Calculated properties

When Al4CoSc2Si2 in I4/mmm is calculated with DFT-r2SCAN, the Drude plasma frequency in the a direction is 3.5 eV and the ωp (E ∥ c) is 2.0 eV.
When Au2CaSi2 in I4/mmm is calculated with PBEsol + SOC, the unscreened plasma energy ħω_pl is 5.5 eV, the rms Fermi velocity √⟨v_F²⟩ is 0.88 ×10⁶ m/s, the sum of the spin-up and spin-down DOS at the Fermi energy is 0.27 per eV per atom, the electron-phonon coupling parameter λep is 0.38, the λtr is 0.39 and the phonon energy ħω where cumulative λtr(ω) reaches λtr/2 is 8.3 meV.